Simulation summary

formula, space group, system, theory, remark, result
Gd2Pd6In, P-3m1, -, PBEsol+DMFT, -, maximum dynamically screened moment of a d shell in the paramagnetic state 0.000 μB; largest instantaneous d-shell magnetic moment 0.692 μB; m*/m_band 1.013
Ti4N3SO, Cm, biaxially strained by +0.8% in the (001) plane, PBEsol+DMFT, -, maximum dynamically screened moment of a d shell in the paramagnetic state 0.133 μB; largest instantaneous d-shell magnetic moment 1.444 μB; m*/m_band 1.188
Ti2ZrMoSe8, P2/m, -, PBEsol+DMFT, -, maximum dynamically screened moment of a d shell in the paramagnetic state 0.897 μB; largest instantaneous d-shell magnetic moment 2.027 μB; m*/m_band 1.611
NiNb, Pm-3m, -, PBEsol+DMFT, -, maximum dynamically screened moment of a d shell in the paramagnetic state 0.207 μB; largest instantaneous d-shell magnetic moment 1.778 μB; m*/m_band 1.346
MnNi6, C2/m, -, PBEsol+DMFT, -, maximum dynamically screened moment of a d shell in the paramagnetic state 3.175 μB; largest instantaneous d-shell magnetic moment 3.422 μB
Fe5Ir4, I4/mmm, +1.2% shear deformation between [110] and [001], PBEsol+DMFT, not the ground state, maximum dynamically screened moment of a d shell in the paramagnetic state 1.108 μB; largest instantaneous d-shell magnetic moment 2.104 μB; m*/m_band 2.084
V2InO6, C2/m, biaxially strained by +2.25% in the (001) plane, PBEsol+DMFT, -, maximum dynamically screened moment of a d shell in the paramagnetic state 0.455 μB; largest instantaneous d-shell magnetic moment 1.494 μB; m*/m_band 1.747
Y3Ni2MnAl3, P-62m, biaxially strained by -0.75% in the (0001) plane, PBEsol+DMFT, -, maximum dynamically screened moment of a d shell in the paramagnetic state 2.717 μB; largest instantaneous d-shell magnetic moment 3.047 μB